Calculations on a trigonal Mg₃Sb₂(0001) slab (P-3m1) with DFT (r2SCAN) yield a surface energy of 0.41 J/m2.
Calculations on the (011) surface of LaLu(BO3)2 (P-1) with DFT (r2SCAN) yield a surface energy of 0.77 J/m2.
Calculations on Li2Ca5Si4S8 (P-3m1) with r2SCAN+rVV10 yield a formation energy of -1.64 eV/atom.
With r2SCAN+D4, we obtain for Bi3Sb4 (R-3m) a density of 8.49 g/cm³, an energy above competing phases of 74 meV/atom and a states at Fermi level of 0.56 per eV per atom.
With r2SCAN's bands fitted to HSE06's (with spin-orbit coupling), we obtain for orthorhombic Sb₂Te₃ (Pnma) (temperature: 600, bands: hse06, doping: 19) a band gap of the bands used, in HSE06 with spin-orbit coupling, negative for an overlap of 0.45 eV.
With r2SCAN+U, we obtain for tetragonal Ni₄MnO₅ (I4/m) a formation energy of -1.37 eV/atom.
Calculations on orthorhombic ZrReCo (Imma) with a learned potential, at 300 K with vibrations, on a structure that the potential relaxed and DFT didn't yield a volume at 300 K with vibrations by a learned potential of 15.64 Å³ per atom.
With DFT (r2SCAN), we obtain for trigonal Hf₂ZrInB₄ (P3m1) a density of 9.65 g/cm³, an energy above competing phases of 26 meV/atom, a cohesive energy of 6.60 eV/atom and a states at Fermi level of 0.27 per eV per atom.
With DFT (r2SCAN), we obtain for a monoclinic WO₃(001) slab (P2₁/c) (remark: may be polar) a surface energy of 2.06 J/m2.
With r2SCAN with the coupling to phonons, we obtain for tetragonal BaGeSi (I4₁md) (spin-orbit: if heavy) a Sommerfeld coefficient γ in r2SCAN, with any correction for spin-orbit coupling of 3.88 mJ/(mol K²).
With DFT (r2SCAN), we obtain for Sc6As5Se (C2/m) a shear modulus of 64 GPa and a Young's modulus of 155 GPa.
Calculations on hexagonal UNi₃ (P6₃/mmc) with DFT (r2SCAN) yield a spin polarisation of the current, negative for the minority spin of 21 %, a lowest plasma frequency of any direction of 1.98 eV, a highest plasma frequency of any direction of 2.90 eV, a resistivity times mean free path of 17.1 10⁻¹⁶ Ω m², a resistivity times mean free path, along the best axis of 11.4 10⁻¹⁶ Ω m² and a resistivity times mean free path, along the worst axis of 22.7 10⁻¹⁶ Ω m².
With r2SCANh, we obtain for PbSiO3 (Pm-3m) an electronic permittivity of 5.23, a lowest optical vibration at Γ of 123 cm⁻¹ and a highest vibration at Γ, with the longitudinal shift of 683 cm⁻¹.
Calculations on an orthorhombic Zr₈Ta₃SbO₂₆(001) slab (Pnc2) with DFT (PBEsol) yield a surface energy of 1.60 J/m2.
Calculations on tetragonal BiAl₂S₄ (P4/nnc) with r2SCAN with the gap of HSE06, with independent particles yield a film's extinction coefficient k at 248 nm of 1.81 and a film's refractive index n at 248 nm of 2.11.
With DFT (r2SCAN), we obtain for Ce2Ta3Nb3Se6S6 (P-62m) (temperature: 300) (remark: without scattering by spins) a lattice thermal conductivity in its best direction at 300 K by the Boltzmann equation in r2SCAN of 8.46 W/(m K), a mean lattice thermal conductivity with one isotope of each element at 300 K by the Boltzmann equation in r2SCAN of 6.39 W/(m K), a lattice thermal conductivity along a at 300 K by the Boltzmann equation in r2SCAN of 8.46 W/(m K), a lattice thermal conductivity along b at 300 K by the Boltzmann equation in r2SCAN of 8.46 W/(m K) and a lattice thermal conductivity along c at 300 K by the Boltzmann equation in r2SCAN of 1.93 W/(m K).
Calculations on a tetragonal Cs₆O(112) slab (I4/mmm) with DFT (r2SCAN) yield a work function of 1.67 eV.
Calculations on Cu2Ag2Sn (R-3m) with vdW-DF-cx yield a density of 9.71 g/cm³, an energy above competing phases of 76 meV/atom and a states at Fermi level of 0.24 per eV per atom.
Calculations on ZrTiRu3RhAlSi (R3m) (temperature: 300) with DFT (r2SCAN) (remark: without scattering by electrons) yield a lattice thermal conductivity in its best direction at 300 K by the Boltzmann equation in r2SCAN of 15.25 W/(m K), a mean lattice thermal conductivity with one isotope of each element at 300 K by the Boltzmann equation in r2SCAN of 16.16 W/(m K), a lattice thermal conductivity along a at 300 K by the Boltzmann equation in r2SCAN of 14.83 W/(m K), a lattice thermal conductivity along b at 300 K by the Boltzmann equation in r2SCAN of 14.83 W/(m K) and a lattice thermal conductivity along c at 300 K by the Boltzmann equation in r2SCAN of 15.25 W/(m K).
Calculations on monoclinic Li₂Zr₅N₇ (C2/m) with DFT (r2SCAN) yield a density of 5.80 g/cm³, an energy above competing phases of 18 meV/atom, a cohesive energy of 6.38 eV/atom and a states at Fermi level of 0.16 per eV per atom.
Calculations on Hg4Zn3Se2S5 (C2) with DFT (r2SCAN) yield a formation energy of -0.52 eV/atom.
Calculations on monoclinic TiTaO₃N (P2₁) with DFT (r2SCAN) yield a volume of 10.2 Å³/atom.
Calculations on cubic LiBiSe₂ (Fd-3m) with HSE06 with spin-orbit coupling where it matters, at 300 K yield a density-of-states mass of the electrons in HSE06 of 0.76 mₑ.
Calculations on hexagonal Zr₄AlC₃ (P6₃/mmc) with r2SCAN+rVV10 yield a density of 5.84 g/cm³, an energy above competing phases of 17 meV/atom, a cohesive energy of 7.26 eV/atom and a states at Fermi level of 0.18 per eV per atom.